Calculated properties

NbWO<sub>4</sub> [Cmmm] / r2SCAN+U / elastic constant (C11): 494 GPa / elastic constant (C12): 23.2 GPa / elastic constant (C13): 232 GPa / elastic constant (C22): 433 GPa / elastic constant (C23): 129 GPa / elastic constant (C33): 414 GPa
Mg<sub>5</sub>Au [Cmcm] / DFT-r2SCAN / elastic constant (C44): 39.4 GPa / elastic constant (C55): 25.4 GPa / elastic constant (C66): 23.3 GPa
Sr8AsP5 [I-4] / r2SCAN+rVV10 / elastic constant (C16): -1.9 GPa
YSc<sub>2</sub>Se [Cmcm] / DFT-r2SCAN / elastic constant (C44): 37.8 GPa / elastic constant (C55): 67.9 GPa / elastic constant (C66): 55.6 GPa
Sc<sub>3</sub>Hf<sub>2</sub>TaN<sub>6</sub> [C2/m] / DFT-r2SCAN / elastic constant (C11): 496 GPa / elastic constant (C12): 126 GPa / elastic constant (C13): 143 GPa / elastic constant (C22): 498 GPa / elastic constant (C23): 145 GPa / elastic constant (C33): 477 GPa
ScFeP [P-62m] / DFT-r2SCAN / elastic constant (C11): 241 GPa / elastic constant (C12): 70.8 GPa / elastic constant (C13): 75.2 GPa / elastic constant (C33): 232 GPa / elastic constant (C44): 120 GPa
Ag2HgSiTeSe3 [Cm] / r2SCAN+rVV10 / elastic constant (C44): 18.5 GPa / elastic constant (C55): 15.9 GPa / elastic constant (C66): 8.1 GPa / elastic constant (C15): 2.8 GPa / elastic constant (C25): 3.0 GPa / elastic constant (C35): 2.7 GPa
C3H10CdCl2O2S [Pna21] / r2SCAN+rVV10 / elastic constant (C44): 6.6 GPa / elastic constant (C55): 6.7 GPa / elastic constant (C66): 6.1 GPa
BiRhF6 [R-3] / DFT-r2SCAN / elastic constant (C11): 40.5 GPa / elastic constant (C12): 6.9 GPa / elastic constant (C13): 24.6 GPa / elastic constant (C33): 61.7 GPa / elastic constant (C44): 33.9 GPa / elastic constant (C14): -13.9 GPa
FeCH<sub>3</sub>PO<sub>3</sub>·H<sub>2</sub>O [P2<sub>1</sub>] / r2SCAN+rVV10 / elastic constant (C46): 0.8 GPa
BaCaVF7 [P21/c] / r2SCAN+U / elastic constant (C46): -8.5 GPa
K<sub>2</sub>CrH<sub>2</sub>F<sub>8</sub> [P2<sub>1</sub>/c] / r2SCAN+U / elastic constant (C46): 1.4 GPa
BaNi(SO<sub>4</sub>)<sub>2</sub> [C2/m] / r2SCAN+U / elastic constant (C46): -3.7 GPa
La<sub>3</sub>Ag<sub>2</sub>Si<sub>4</sub> [C2/m] / DFT-r2SCAN / elastic constant (C44): 58.5 GPa / elastic constant (C55): 48.7 GPa / elastic constant (C66): 56.3 GPa / elastic constant (C15): -15.1 GPa / elastic constant (C25): -1.3 GPa / elastic constant (C35): -15.5 GPa
Co<sub>3</sub>IrTe<sub>8</sub> [C2/m] / r2SCAN+rVV10 / elastic constant (C44): 38.5 GPa / elastic constant (C55): 18.6 GPa / elastic constant (C66): 19.4 GPa / elastic constant (C15): 0.3 GPa / elastic constant (C25): 8.8 GPa / elastic constant (C35): -8.3 GPa
AgCu(SeO4)2 [P-1] / DFT-r2SCAN / elastic constant (C24): 22.1 GPa / elastic constant (C25): 11.7 GPa / elastic constant (C26): 12.2 GPa / elastic constant (C34): 16.8 GPa / elastic constant (C35): 14.7 GPa / elastic constant (C36): 11.5 GPa
C<sub>8</sub>H<sub>5</sub>Mn<sub>2</sub>NO<sub>8</sub> [P-1] / r2SCAN+rVV10 / elastic constant (C11): 66.1 GPa / elastic constant (C12): 24.5 GPa / elastic constant (C13): 22.7 GPa / elastic constant (C22): 81.8 GPa / elastic constant (C23): 25.0 GPa / elastic constant (C33): 51.9 GPa
SrMg<sub>4</sub>Pt [Pmma] / DFT-r2SCAN / elastic constant (C44): 31.4 GPa / elastic constant (C55): 20.5 GPa / elastic constant (C66): 34.3 GPa
TiCu<sub>4</sub>Au [F-43m] / DFT-r2SCAN / elastic constant (C11): 257 GPa / elastic constant (C12): 125 GPa / elastic constant (C44): 80.4 GPa
Y2InGe2 [P4/mbm] / DFT-r2SCAN / elastic constant (C11): 105 GPa / elastic constant (C12): 55.3 GPa / elastic constant (C13): 53.4 GPa / elastic constant (C33): 140 GPa / elastic constant (C44): 51.5 GPa / elastic constant (C66): 23.3 GPa
NaCrGe<sub>2</sub>O<sub>6</sub> pyroxene / r2SCAN+U / elastic constant (C46): 5.3 GPa
AsPO5 [C2/c] / DFT-r2SCAN / elastic constant (C46): 12.1 GPa
V4SnC2Se [P-6m2] / DFT-r2SCAN / elastic constant (C11): 272 GPa / elastic constant (C12): 94.4 GPa / elastic constant (C13): 95.8 GPa / elastic constant (C33): 272 GPa / elastic constant (C44): 81.3 GPa
Ti<sub>4</sub>NbBi<sub>4</sub> [I4/m] / DFT-r2SCAN / elastic constant (C11): 77.7 GPa / elastic constant (C12): 66.4 GPa / elastic constant (C13): 37.5 GPa / elastic constant (C33): 110 GPa / elastic constant (C44): 40.8 GPa / elastic constant (C66): 28.5 GPa